amorphous InGaZnO$_{4}$, O atom (bonded to 2 Ga and 1 Zn; 3.10 Å from the defect) at interstitial H (charge -1; as a hydroxyl; nearest metals Ga at 2.4 Å, Zn at 2.7 Å, In at 2.7 Å, Ga at 2.9 Å and Ga at 3.0 Å) | LAK on r2SCAN geometries (remark: such values missed their lab check; a learned potential made the glass; metals trap two of the electrons, and in HSE06 such forms are almost never as stable as charge +1; includes a lasting rearrangement of the glass) | ¹⁷O quadrupolar coupling constant C_Q 5.54 MHz
MgY$_{2}$Ge$_{2}$ (P4/mbm), structure optimized with r2SCAN | DFT (PBEsol) | average carrier speed at the Fermi level 4.65 ×10⁵ m/s
bare Mo(110) surface, bis(ethylcyclopentadienyl)ruthenium adsorbed on a full inhibitor layer of bis(dimethylamino)dimethylsilane (bound by SiMe2(NMe2)2 → SiC6H17N2* + ½ H2; 2.0 per nm²), less one molecule per cell,, in-plane cell area 1.54 nm² | rev-vdW-DF2//r2SCAN+rVV10 (remark: not checked against measurements) | molecular adsorption energy, E(surface + molecule) − E(surface) − E(molecule) -1.87 eV
a-Si$_{3}$N$_{4}$ with 4.3 NH$_{2}$/nm² and 4.3 NH/nm², reaction [C11H19O2]* + Ru(tmm)(CO)3 → [C11H19O2]Ru(tmm)(CO)2* + CO (Ru(tmm)(CO)3 = tricarbonyl(trimethylenemethane)ruthenium) at a full inhibitor layer of 2,2,6,6-tetramethyl-3,5-heptanedione (enol) (bound by Hthd + NH2* → C11H19O2* + NH3; 1.7 per nm²), less one molecule per cell,, in-plane cell area 1.16 nm² | ωB97M-V//r2SCAN+rVV10 (remark: not checked against measurements; its edge-sharing tetrahedra may be unusually reactive; one patch of a glass that a learned potential made; the reference layer relaxed to a lower form; the slab has a lower form) | reaction energy from the separated reactants to the adsorbed products 0.90 eV | E(separated products) − E(separated reactants) 0.91 eV
gas-phase ligand-exchange reaction WF$_{6}$ + AlH(CH$_{3}$)$_{2}$ → WHF$_{5}$ + Al(CH$_{3}$)$_{2}$F | ωB97X-D3(BJ) | r(W–H) for the bond formed in the first product 1.71 angstrom | W-H Mayer BO (bond formed, product 1) 0.95 | Hirshfeld charge of W in the first product 0.91 e | r_Al–F (new bond in product 2) 1.67 angstrom | Mayer bond order of the new Al-F bond in the second product 1.06 | Hirshfeld charge on Al in the second product 0.65 e
α-cristobalite SiO2(101) with 4.9 single silanols per nm², Si atom (in C4H12NSi; bonded to 2 H and N, and to O of the surface) of the adsorbed product of the step O-H* + SiH2(NEt2)2 → O-SiH2(NEt2)* + HNEt2, coverage 0.61 per nm² | PBEsol ΔSCF on r2SCAN+rVV10 geometries (remark: its lab check passed, but had no case like this; the product may have lower forms) | Si 2p3/2 XPS peak position on a binding-energy scale zeroed at the adsorbate-free surface's vacuum level and calibrated with one measured line 107.31 eV | silicon 2p3/2 core-electron binding energy shift (ΔCEBE) from the same level in the substrate -1.09 eV
Cl atom transfer from adsorbed SiClI$_{2}$ to the Si-terminated (112) surface of tetragonal MoSi$_{2}$, leaving SiI$_{2}$* | rev-vdW-DF2 (remark: the saddle is mainly another motion than the bond's breaking) | chlorine-silicon distance in the activated complex (bond being broken) 2.28 angstrom | ν$_{imag}$ of the transition state (magnitude, slab frozen) 1 cm-1 | q$_{ads}$(TS), net Bader charge -0.43 e | zero-point vibrational energy correction to the forward reaction barrier -0.01 eV
CCCH$_{2}$O(ads) → CCCHO(ads) + H(ads) on the Cu(111) surface | harmonic transition-state theory on r2SCAN+rVV10//rev-vdW-DF2 (remark: the same calculation in rev-vdW-DF2 missed its lab check on barriers) | log10 k$_{f}$(200 °C) in s⁻¹ 3.4 | log10 k$_{f}$(300 °C) in s⁻¹ 5.2 | log10 k$_{f}$(400 °C) in s⁻¹ 6.4 | log10 of the backward rate constant in site⁻¹ s⁻¹ at 300 °C and unit coverages 5.2
Si dangling bond back-bonded to three Si atoms near the HfO$_{2}$/Si(001) interface, 0.6 Å into the Si from interface 1, the upper (001) face of Si against HfO2, total charge 0, reaction: among the atoms of Si• + HF, a step that breaks Si-Si, Hf-F and O-H and forms Si-F, Si-H and O-Hf | HSE06 hybrid DFT (remark: one path at one site in one model; an end point may not be fully relaxed; not checked against measurements) | formation energy of the initial state from the neutral dangling bond and gas-phase HF -0.71 eV | energy of the separated products relative to the separated reactants 0.62 eV
aqueous Cl⁻ association ([FeCl$_{3}$(H$_{2}$O)$_{3}$] + Cl⁻ = [FeCl$_{4}$]⁻ + 3 H$_{2}$O) | ωB97M-V/SMD//B3LYP-D4 with 12 explicit outer waters (remark: this method missed its lab check; the method's mean absolute error on like measurements is 1.8 log units) | log₁₀ K$_{bind}$ (25 °C) -7.4 | standard Gibbs free energy change for the reaction at 25 °C 42.3 kJ/mol
gaseous tris(ethylcyclopentadienyl)yttrium (Y(EtCp)3), C atom (bonded to 2 H and 2 C; one of 3 alike), isolated molecule | r2SCAN+rVV10 | length of the shortest carbon–hydrogen bond 1.09 angstrom | longest C–H bond 1.10 angstrom | minimum bond distance r$_{min}$(C–C) 1.50 angstrom | longest C–C bond length 1.53 angstrom
CaSi$_{2}$ (R-3m), calcium–silicon divacancy | RPBE (remark: not checked against measurements) | E$_{bind}$ for Si vacancy and Ca vacancy (positive means attraction) -0.19 eV
NbLiO$_{3}$ (R3c), (11-20) surface, LiNbO3-type structure, 15.4 Å slab, relaxed in the 1×1 cell, a corrugated cut whose sides interlock by 0.73 Å, with O outermost on both sides | r2SCAN meta-GGA (remark: a lower structure may be missing; on a k-mesh that may miss the band edges) | calculated slab E$_{g}$ (incl. surface states) 3.89 eV
Al$_{3}$Sc (L12, Cu3Au structure type), Σ5 (210)[001] symmetric tilt GB, S on Al site, areal solute density 1/1.12 nm⁻² | RPBE (remark: not checked against measurements) | energy of the solute at its most stable segregation site minus that on a substitutional site in bulk Al$_{3}$Sc -1.21 eV
cubic In$_{2}$O$_{3}$, substitutional germanium on the indium site adjacent to substitutional nitrogen on the oxygen site, charge 0, C1 symmetry, local vibrational mode: the only one | RPBE at r2SCAN's lattice (remark: its lab check passed, but had no case like this) | harmonic vibrational wavenumber 702 cm-1
amorphous multicomponent oxide with In, Ga and Zn cations in a mole ratio of 1:2:1, Ga atom (neighbours O at 1.87, 1.88, 1.89, 1.94 and 2.11 Å; nearest metal Ga at 2.92 Å; 3.05 Å from the defect) at interstitial H (charge 0; as H on metal; nearest metals Ga at 1.7 Å, Ga at 2.7 Å, In at 2.9 Å, Ga at 3.0 Å and Ga at 3.1 Å) | r2SCAN meta-GGA (remark: a learned potential made the glass; this form is never the stable one in HSE06) | local s spin magnetization inside the PAW sphere 0.000 electrons | p-projected spin density integrated over the atomic PAW sphere -0.001 electrons | d-orbital spin population in the atom's PAW sphere 0.000 electrons
WOCl$_{4}$* + SiCl$_{3}$* -> WOCl$_{3}$* + SiCl$_{4}$* on Si-terminated tetragonal WSi$_{2}$ (112) | rev-vdW-DF2 (remark: a lower path, on which other bonds change too, may exist; the barrier may be far too high, as the path may not begin at the reactant's lowest pose; further bonds break past the saddle) | tungsten-chlorine distance in the activated complex (bond being broken) 2.65 angstrom | transition-state Cl–Si distance for the bond being formed 2.45 angstrom | ν$_{imag}$ of the transition state (magnitude, slab frozen) 74 cm-1 | q$_{ads}$(TS), net Bader charge -1.31 e | zero-point vibrational energy correction to the forward reaction barrier -0.03 eV
amorphous multicomponent oxide with In, Ga and Zn cations in a mole ratio of 1:3:6, Ga atom (bonded to 4 O; 3.54 Å from the defect) at an O vacancy holding one H (charge -1; as H on metal; the missing O was bonded to 1 Ga and 3 Zn; nearest metals Ga at 1.7 Å, Zn at 2.0 Å, Zn at 2.7 Å, Zn at 3.1 Å and Zn at 3.2 Å) | LAK on r2SCAN geometries (remark: such values missed their lab check; a learned potential made the glass; it may ionize in a larger cell; metals trap two of the electrons, and in HSE06 such forms are almost never as stable as charge +1) | ⁷¹Ga quadrupole coupling C_Q (eQV_zz/h) 10.3 MHz
atomic Cl adsorbed on Si(111), with one H on each top Si atom, coverage 0.87 per nm² | rev-vdW-DF2//r2SCAN+rVV10 (remark: not checked against measurements; a bond of the surface opens) | E$_{ad}$ (negative values indicate attraction to the surface) -1.60 eV | E$_{ads}$ (vs. ½ Cl$_{2}$) -0.19 eV
CH$_{3}$CH(CH$_{2}$)CH$_{3}$(ads) → CH$_{3}$C(CH$_{2}$)CH$_{3}$(ads) + H(ads) on NiAl(110) with mixed Al/Ni termination | rev-vdW-DF2 (remark: not checked against measurements) | energy change of the surface reaction, each species adsorbed on its own -0.07 eV
amorphous multicomponent oxide with In, Ga and Zn cations in a mole ratio of 3:1:1, O atom (bonded to 2 Ga and 1 Zn; 2.61 Å from the defect) at interstitial H (charge -1; as a hydroxyl; nearest metals Zn at 2.3 Å, Zn at 2.4 Å, Ga at 2.5 Å, Ga at 2.6 Å and In at 2.6 Å) | LAK on r2SCAN geometries (remark: such values missed their lab check; a learned potential made the glass; it may ionize in a larger cell; metals trap two of the electrons, and in HSE06 such forms are almost never as stable as charge +1) | ¹⁷O quadrupolar coupling constant C_Q 4.50 MHz
amorphous multicomponent oxide with In, Ga and Zn cations in a mole ratio of 2:1:2, O atom (neighbours Zn at 1.95 Å (which has 4 O), In at 2.08 Å (5 O), Ga at 2.15 Å (5 O), Zn at 2.18 Å (5 O)), non-defective cell, melt-quench realization 2, spectrum broadened by 1 eV, photon energies calibrated using the experimental ZnO peak | r2SCAN with a full core hole (remark: such values missed their lab check; a learned potential made the glass) | leading-edge position of the O K-edge XAS at σ$_{abs}$ = 0.25 Mb 531.27 eV | O K-edge XAS centroid (528–548 eV) 538.58 eV | photon energy of the 1st of 4 absorption maxima at the oxygen K edge 534.8 eV | O K-edge XAS peak position (peak 2 of 4) 537.1 eV | O K-edge XANES peak position (peak 3 of 4) 540.4 eV | energy of the 4th of 4 peaks in the oxygen K-edge X-ray absorption spectrum 545.2 eV
an intermediate of the gas-phase ligand exchange TaF5 + AlH(CH3)2 → TaHF4 + Al(CH3)2F, singlet, with both the old and the new bonds | ωB97M-V//ωB97X-D3(BJ) (remark: not checked against measurements) | enthalpy at 298 K with respect to the infinitely separated reactants -139.6 kJ/mol
fluorinated (10-10) facet of wurtzite-phase ZnO carrying 11.9 F per square nanometre, reaction Zn(N2H4)2* + 2 F* → Zn vacancy + ZnF2(N2H4)2(g) at a top Zn atom (originally bonded to 4 F and 1 O), 1.34 nm² slab cell | rev-vdW-DF2//r2SCAN+rVV10 (remark: not checked against measurements; a state may be metastable; the surface is metastable, as it has a lower form) | ΔE$_{des}$ of the etch product 3.00 eV
homogeneous gas reaction in which WO2Cl2 and AlH3 swap ligands to yield WH(O)2Cl and AlH2Cl | ωB97M-V//ωB97X-D3(BJ) (remark: not checked against measurements) | singlet TS enthalpy at 298 K with respect to the isolated reactants (step 2 of 2) -81.1 kJ/mol
2H-MoSe$_{2}$, aluminum interstitial, using elemental reference phases for the atomic chemical potentials | HSE06 hybrid DFT (remark: a lower state may be missing; not checked against measurements) | defect formation energy with E$_{F}$ halfway between the VBM and CBM 1.84 eV | most stable charge state with the Fermi level at midgap 1 e | formation energy at the VBM for charge state +3 0.68 eV | formation energy at the VBM for charge state +2 0.76 eV | formation energy at the VBM for charge state +1 1.14 eV
an N vacancy with added S near the interface of Si3N4 on Si(001), 0.1 Å into the Si from interface 1 | r2SCAN meta-GGA (remark: one site in one model; not checked against measurements) | passivation reaction energy (negative if exothermic) exchanging atoms with orthorhombic S8 (Fermi level at mid-gap of Si) -3.02 eV | passivation reaction energy (negative if exothermic) from H2S, releasing H2 (Fermi level at mid-gap of Si) -2.74 eV
4H-SiC, iron interstitial, 4H, neutral charge state, 2 unpaired electrons | HSE06 hybrid DFT (remark: from a small supercell, whose images affect the defect strongly) | distance between Fe and its nearest C neighbour 1.85 angstrom | Fe–C stretching force constant for the nearest C atom 14.5 eV/Å² | 2nd to 3rd shortest Fe–C interatomic distance 2.03 angstrom | bond-stretching force constant between iron and each of its 2nd to 3rd closest carbon atoms 12.3 eV/Å² | d(Fe–C) for the 4th nearest C atom 2.04 angstrom | k$_{stretch}$(Fe–C) for the 4th nearest C 10.6 eV/Å²
free-standing rock-salt (Fm-3m) MgO(110) slab with 10 cation layers, 5 adsorbed HF per face in a 2×2 cell (50 Å²) | r2SCAN+rVV10 (remark: not checked against measurements; some molecules are loosely bound and turn easily; sensitive to the arrangement of H; the k-mesh can miss a band edge) | E$_{vac}$ − E$_{CBM}$(bulk) averaged over both faces 2.15 eV
gas-phase reaction C6H5NH2 + SiCl(OSiH3)3 → HCl + Si(OSiH3)3(NHC6H5), second reactant: a molecular model of a chloride; surface modeled: silica | PW6B95-D3(BJ)//ωB97X-D3(BJ) (remark: not checked against measurements) | enthalpy of reaction at 298 K 19.6 kJ/mol
BPSG with an atomic ratio B:P:Si = 3:2:14 (modeled as Si$_{28}$B$_{6}$P$_{4}$O$_{75}$), reaction B-O + NH3 → B-NH2 + H-O of one molecule with one B-O bond, at a representative 1.36 Å B–O bond, attacked B coordinated by 3 O, leaving O by 1 B and 1 Si, B–O–Si angle 127° | PBE0-D3(BJ) on r2SCAN+rVV10 geometries (remark: the glass is a bond-switching model) | calculated Γ-point band gap of the cell before the molecule is introduced 7.73 eV | calculated Γ-point band gap of the supercell in the pre-reaction complex 7.75 eV | calculated E$_{g}$(Γ) at the transition state 7.30 eV | calculated E$_{g}$(Γ) of the product cell 7.41 eV
SiCl$_{2}$CH$_{2}$CHCH$_{2}$* → CH$_{2}$CHCH$_{2}$* + SiCl$_{2}$* on Co/Si-terminated CoSi(100) | RPBE//rev-vdW-DF2 | energy barrier for the surface reaction from the adsorbed initial state 0.91 eV